Computed values

Calculations on the (11-20) InAlPAs surface [No. 160] (film 6.2 angstroms in thickness) with HSE06 hybrid DFT yield a calculated lowest direct band-gap energy E_dir of 1.123 eV.
With GGA-PBE, we obtain for an atomically thin sheet of rucklidgeite (PbBi2Te4) (1-layer slab) a calculated lowest direct band-gap energy E_dir of 1.275 eV.